Calculated properties

SnGe3Si2N8 (C2), neutral Ge-on-Si antisite, 28-atom cell, from the pure elements by GGA-PBE (remark: doubtful: it includes the strain energy of another functional's geometry) -> formation energy 2.8 eV
ordered Sn$_{0.125}$Ge$_{0.875}$ (R3m), neutral missing Ge atom (site 1 of 7), Sn-rich environment, 32 atoms per supercell by PET-MAD-S 1.6 (machine-learned potential) -> formation energy 1.3 eV
Ga3AlO6 (R3), neutral O vacancy (site 1 of 2), 40-atom cell, from the pure elements by MACE-MPA-0 (machine-learned potential) -> formation energy 5.3 eV
YScInN$_{3}$ (P3m1), neutral antisite Y on the Sc sublattice, relative to the pure elements, supercell of 24 atoms by GGA-PBEsol -> formation energy 0.4 eV
MgZnO2 (Cm), neutral O vacancy (site 5 of 6), 24-atom cell, from the pure elements by LDA -> formation energy 5.1 eV
RuSbAs (Pmn21), neutral As vacancy, under -1% of biaxial strain in the (010) plane (on the ordered crystal's own axes), 24-atom cell, from the pure elements by GGA-PBE -> formation energy 3.3 eV
F₆Na₂Th (P6̄2m), neutral O in an interstitial position, 27-atom supercell, referenced to the pure elements by r²SCAN -> formation energy 2.5 eV
Li3Sb (Fm-3m), neutral Li vacancy (next to 8 Li), 64-atom cell, Li-rich by MACE-MPA-0 (machine-learned potential) -> formation energy 0.4 eV
Cu$_{2}$O (Pn$\bar{3}$m), neutral F interstitial defect, O-rich environment, 24 atoms per supercell by SevenNet-l3i5 (machine-learned potential) -> formation energy -1.7 eV
GaAl$_{2}$N$_{3}$ (Immm), neutral missing N atom (site 2 of 2), relative to the pure elements, supercell of 30 atoms by GGA-PBE -> formation energy 4.2 eV
AuAgTe4 (P2/c), neutral H interstitial, 24-atom cell, from the pure elements by GGA-PBEsol -> formation energy 0.6 eV
alpha-Li$_{3}$N, neutral missing Li atom (6-fold site), N-rich environment, 32 atoms per supercell by LDA (remark: doubtful: it includes the strain energy of another functional's geometry) -> formation energy 0.8 eV